Simulation summary

When Zr3SSe3Te2 (space group P3m1) is calculated with DFT-LDA (remark: doubtful: it includes the strain energy of another functional's geometry), the formation energy per atom is -1.24 eV per atom. When TaNbCo2Si4 (space group P-4m2) is calculated with HSE06 hybrid DFT (remark: doubtful: it includes the strain energy of another functional's geometry), the formation energy per atom is -0.13 eV per atom. When Hg₃BeS₄ (space group R3m) is calculated with PET-OMAD-S (machine-learned potential), the formation energy per atom is -0.32 eV per atom. We ran PET-OMAD-S (machine-learned potential) on Cu₃AgIn₅ (space group I4̄m2) and found that its formation energy per atom is 0.02 eV per atom. We ran PET-MAD-S 1.6 (machine-learned potential) on CaYPd₂Sn₂ (space group P3̄m1) and found that its formation energy per atom is -0.88 eV per atom. When Y₄PtAl₃ (space group Pmm2) is calculated with MACE-MPA-0 (machine-learned potential), the formation energy per atom is -0.64 eV per atom. We ran r2SCAN meta-GGA on La₂Zn₅In₃ (space group P4̄m2) and found that its formation energy per atom is -0.42 eV per atom. When stannite Ag₂CoSnS₄ is calculated with DFT-LDA (remark: doubtful: it includes the strain energy of another functional's geometry), the formation energy per atom is -0.21 eV per atom. When PuIn₃ (space group Pm3̄m) is calculated with DFT (PBEsol) (remark: not the ground state; doubtful), the formation energy per atom is -0.31 eV per atom. When Pb2HgS3 (space group Immm) is calculated with vdW-DF-C09, the formation energy per atom is -0.58 eV per atom. When Ga₄NP₂As (space group P3m1) is calculated with r2SCAN meta-GGA, the formation energy per atom is -0.32 eV per atom. When RbSeO₄ (space group P1̄) is calculated with mBEEF, the formation energy per atom is -1.15 eV per atom. When CaMgZnSi₂ (space group I4̄m2) is calculated with r2SCAN meta-GGA, the formation energy per atom is -0.33 eV per atom. We ran PET-OMat-S (machine-learned potential) on pseudocubic Si₃P₄ (space group P4̄3m) and found that its formation energy per atom is -0.12 eV per atom. When PtNi₂CuAl₄ (space group P4mm) is calculated with DFT-LDA (remark: doubtful: it includes the strain energy of another functional's geometry), the formation energy per atom is -0.64 eV per atom. We ran DFT (PBEsol) on Mg3Au4Ga (space group P4/mmm) and found that its formation energy per atom is -0.49 eV per atom. When In₅Al₃As₄Sb₄ (space group R3m) is calculated with PBEsol+D3(BJ) (remark: doubtful: it includes the strain energy of another functional's geometry), the formation energy per atom is -0.06 eV per atom. When Nb₇Si (space group I4/mmm) is calculated with AM05, the formation energy per atom is -0.11 eV per atom. We ran SCAN+rVV10 on In3Ga2SbAs4 (space group Cm) and found that its formation energy per atom is -0.26 eV per atom. We ran DFT (PBEsol) on Cd2Pb2SSe2Te (space group Amm2) and found that its formation energy per atom is -0.35 eV per atom. When PtAuF₄ (space group C2/m) is calculated with DFT (PBEsol), the formation energy per atom is -0.79 eV per atom. When Cu₃Li (space group Pm3̄m) is calculated with HSE06 hybrid DFT, the formation energy per atom is -0.03 eV per atom. We ran rev-vdW-DF2 on CaPdGa (space group P2₁/c) (remark: doubtful: it includes the strain energy of another functional's geometry) and found that its formation energy per atom is -0.74 eV per atom. We ran r2SCAN meta-GGA on Ba₄CuAgSb₂O₈ (space group I4/mmm) and found that its formation energy per atom is -1.77 eV per atom.